{"formula": "W2Se", "sg": "#12", "xc": "LDA", "remark": "doubtful: it includes the strain energy of another functional's geometry", "formation energy [eV/atom]": 0.13}
{"formula": "Zr4CuIn3", "sg": "#123", "xc": "optPBE-vdW", "formation energy [eV/atom]": -0.26}
{"formula": "bismuth ferrite", "sg": "#167", "xc": "GGA-PBEsol", "remark": "doubtful", "formation energy [eV/atom]": -1.24}
{"formula": "Y3CoZn2Al3", "sg": "#189", "xc": "r²SCAN", "formation energy [eV/atom]": -0.50}
{"formula": "Ag8Ni", "sg": "#139", "xc": "rMS-RPBEl", "remark": "doubtful: it includes the strain energy of another functional's geometry", "formation energy [eV/atom]": 0.10}
{"formula": "ordered Sn0.1Ge0.3Si0.6", "sg": "#44", "xc": "GGA-PBEsol", "formation energy [eV/atom]": 0.05}
{"formula": "Ca3CoNb2O9", "sg": "#164", "xc": "r²SCAN", "formation energy [eV/atom]": -2.82}
{"formula": "FeZnPb2O6", "sg": "#146", "xc": "AM05", "remark": "doubtful: it includes the strain energy of another functional's geometry", "formation energy [eV/atom]": -1.08}